DD-PBE0 on HSE06 geometries run on wurtzite GaN (space group P63mc), F on N's site next to In on Ga's site, charge +1, spin 1/2, about Cs symmetry, nucleus: Ga with 3 N at 1.90 to 1.91 Å and 1 F at 2.10 Å, 3.33 Å from the atom with the most spin, mean of 2 alike (remark: this charge is never the stable one; the isotropic part lacks core polarization) finished: isotropic ⁶⁹Ga hyperfine coupling a = 48.7 MHz, axial ⁶⁹Ga hyperfine coupling b (A∥ = a + 2b) = 11.0 MHz
HSE06 run on β-gallium sesquioxide, lithium substitutional on gallium next to a zirconium substitutional on gallium (Li_Ga–Zr_Ga), charge +1, spin 1, on the Ga site with 4 O at a mean 1.84 Å and the Ga site with 6 O at a mean 2.00 Å, about C1 symmetry, nucleus: Ga with 6 O at 1.93 to 2.06 Å, 2.01 Å from the atom with the most spin (remark: the isotropic part lacks core polarization) finished: isotropic ⁶⁹Ga hyperfine coupling a = -33.2 MHz, axial ⁶⁹Ga hyperfine coupling b (A∥ = a + 2b) = -0.45 MHz